Calculated properties

r2SCAN predicts that tetragonal rutile VO2 has a cell length a of 4.540 Å, a lattice parameter c of 2.831 Å, a ρ of 4.721 g/cm^3, a mean NN distance of 1.910 Å, a minimum first-shell distance around O of 1.910 Å and a distance from O to its farthest first-shell neighbor of 1.928 Å. Measurements on VO2 (P42/mnm) find a = 4.53, c = 2.869 Å (VO2 (R), rutile, polycrystal) and a density of 4.67 g/cm³ (rutile).
PBEsol gives Ta3Sn (space group Cmmm) (remark: doubtful: the cell may not be fully relaxed) a cell length a of 6.260 Å and a lattice parameter b of 6.288 Å.
r2SCAN predicts that CsCl-type BaTe has a cell length a of 4.242 Å, a ρ of 5.765 g/cm^3, a mean NN distance of 3.673 Å, a minimum first-shell distance around Te of 3.673 Å and a distance from Te to its farthest first-shell neighbor of 3.673 Å. As measured, BaTe (phase not stated) has a density of 5.13 g/cm³ (cubic).
r²SCAN+D3(BJ) predicts that Zr2SnS2Se4 (space group P3m1) (-2.4% uniaxial strain along [11-20]) has a cell length a of 3.746 Å, a lattice parameter c of 18.34 Å, a ρ of 5.153 g/cm^3, a mean NN distance of 2.624 Å, a minimum first-shell distance around S of 2.552 Å and a distance from S to its farthest first-shell neighbor of 2.617 Å.